Simulation summary

ωB97M-V//r2SCAN+rVV10 run on CF2 adsorbed on Ge(100)-(2×1), with one OH and one H on each dimer, and every OH on the same side of the row, coverage 0.78 per nm², reacted: CHOF2 (with OH from the surface, on Ge) (remark: not checked against measurements; other products may be lower) finished: reactive chemisorption energy, gas-phase reference (negative = exothermic) = -2.44 eV
ωB97M-V//r2SCAN+rVV10 run on SiCl4 adsorbed on AlN(0001) with NH2 on 3/4 of the top Al atoms and NH3 on the remaining 1/4, coverage 1.00 per nm², reacted: split into SiNH2Cl3 (with NH2 from the surface, unbound) and Cl (on Al), 1 Si-Cl bond opened (remark: not checked against measurements; the slab has an unscreened polarization field; other products may be lower) finished: reactive chemisorption energy, gas-phase reference (negative = exothermic) = -1.48 eV
rev-vdW-DF2//r2SCAN+rVV10 run on SF4 on hydroxylated monoclinic ZrO2(-111) with 4.5 bridging OH per nm², coverage 0.75 per nm², reacted: split into SF3 (on O and Zr) and F (on Zr), 1 S-F bond opened (remark: not checked against measurements; other products may be lower) finished: reactive chemisorption energy, gas-phase reference (negative = exothermic) = -1.24 eV
r2SCAN+rVV10 run on SiH(NMe2)3 adsorbed on bare amorphous InGaZnO4, coverage 0.86 per nm², reacted: split into SiC6H18N3 (on O and Zn) and H (on Ga), 1 Si-H bond opened (remark: not checked against measurements; one small patch, and a learned potential made the glass; other products may be lower) finished: reactive chemisorption energy, gas-phase reference (negative = exothermic) = -3.19 eV
r2SCAN+rVV10 run on HCl adsorbed on hydroxylated MgO(111), with 13.1 bridging OH per nm², coverage 1.09 per nm², reacted: split into Cl (unbound) and H (on O), 1 Cl-H bond opened (remark: not checked against measurements; other products may be lower) finished: reactive chemisorption energy, gas-phase reference (negative = exothermic) = -1.10 eV
ωB97M-V//r2SCAN+rVV10 run on acetylacetone (enol) adsorbed on bare monoclinic HfO2(-111), coverage 0.76 per nm², reacted: split into C5H7O2 (on Hf) and H (on O), 1 O-H bond opened (remark: other products may be lower) finished: reactive chemisorption energy, gas-phase reference (negative = exothermic) = -3.06 eV
ωB97M-V//r2SCAN+rVV10 run on EtCOOH adsorbed on Si0.5Ge0.5(100)-(2×1), with one H on each dimer atom, coverage 0.82 per nm², reacted: C3H7O2 (with H from the surface, on Si) (remark: not checked against measurements; one random arrangement of the alloy; other products may be lower) finished: reactive chemisorption energy, gas-phase reference (negative = exothermic) = -1.25 eV
HSE06-D3//r2SCAN+rVV10 run on F2 adsorbate on the (010) face of fluorinated β-Ga2O3, 2.9 terminal F/nm² and 8.7 bridging F/nm², coverage 0.73 per nm², reacted: split into F (on O) and F (on Ga), 1 F-F bond opened (remark: not checked against measurements; the surface is metastable, as it has a lower form; other products may be lower) finished: reactive chemisorption energy, gas-phase reference (negative = exothermic) = -1.22 eV
RPBE-D3//r2SCAN+rVV10 run on Ta(NMe2)5 adsorbed on bare α-Al2O3(0001), coverage 0.73 per nm², reacted: split into TaC8H24N4 (on Al and O) and C2H6N (on Al), 1 Ta-N bond opened (remark: not checked against measurements; other products may be lower) finished: reactive chemisorption energy, gas-phase reference (negative = exothermic) = -4.02 eV
vdW-DF2 run on Mg(EtCp)2 adsorbed on bare Cu(111), coverage 0.67 per nm², reacted: split into MgC7H9 (on Cu) and C7H9 (on Cu), 5 Mg-C bonds opened (remark: the same calculation in r2SCAN+rVV10 missed its lab check; other products may be lower) finished: reactive chemisorption energy, gas-phase reference (negative = exothermic) = -0.79 eV
HSE06-D3//r2SCAN+rVV10 run on SiMe3Cl adsorbed on bare α-MoO3(010), coverage 0.77 per nm², reacted: split into SiC2H6Cl (on O) and CH3O (with O from the surface, unbound), 1 Si-C bond opened (remark: not checked against measurements; other products may be lower) finished: reactive chemisorption energy, gas-phase reference (negative = exothermic) = -0.78 eV
r2SCAN+rVV10 run on AlMe3 adsorbed on fluorinated rutile SnO2(110), with 4.7 terminal F and 4.7 bridging F per nm², coverage 0.78 per nm², reacted: its Al on 2 F, rearranged, and in the adsorbate 1 Al-C bond opened and 1 C-C bond formed (remark: not checked against measurements; electrons probably enter the slab's conduction band, so it's sensitive to the cell and method; depends on the slab's thickness; counts from the monomer, though the vapour can be largely dimers) finished: reactive chemisorption energy, gas-phase reference (negative = exothermic) = -3.64 eV